First-principles data

formula & system & theory & shortest interfacial O–Ru bond, adsorbate O to surface Ru [Å] & O–H bond length in the adsorbate [Å] \\
\hline
H$_2$O on Ru(0001) with 1.9 preadsorbed MeCp ligands per nm² & 1.59 nm² cell & rev-vdW-DF2 & 2.36 & 0.98 \\